First-principles data

compound, space group, case, functional, remark, surface energy [J/m2]
TaNbMo2, P4/mmm, "(110) surface, 6.8 Å film", optB88-vdW, doubtful: it includes the strain energy of another functional's geometry, 2.87
ordered Ga0.2Al0.8N, "I-4, No. 82", "(100) face, film thickness 13.9 Å", PET-MAD-S 1.6+D3(BJ) (machine-learned potential), -, 4.60
LiTaRuSi, F-43m, "(110) surface, 19.1 Å film", r²SCAN-L, doubtful: it includes the strain energy of another functional's geometry, 2.11
Ni4Co4Mn, "I4/mmm, No. 139", "(100) face, film thickness 3.7 Å", MEAM (force field), -, 1.97